First-principles data

[r2SCAN] Ca-doped zinc-blende ZnO (33.3% of cations replaced), fully relaxed, single Zn₃₂Ca₁₆O₄₈ SQS (remark: not checked against measurements): energy difference from the wurtzite phase, E − E_wurtzite = 43.6 meV per formula unit